zinc-blende SiGe [F-43m], Y incorporated on the Si sublattice, an ordered alloy, charge 0, spin 1/2, about Cs symmetry / HSE06 (remark: sensitive to the k-mesh) / sum of Ge atomic spin populations: 0.67 electrons / sum of Si atomic spin populations: 0.24 electrons / sum of Y atomic spin populations: 0.08 electrons
hexagonal GeO2, Y incorporated on the Ge sublattice paired with Y incorporated on the Ge sublattice, charge -1, spin 1/2, about C1 symmetry / PBEsol on HSE06 geometries (remark: this charge is never the stable one) / sum of Ge atomic spin populations: -0.02 electrons / sum of O atomic spin populations: 1.01 electrons / sum of Y atomic spin populations: 0.00 electrons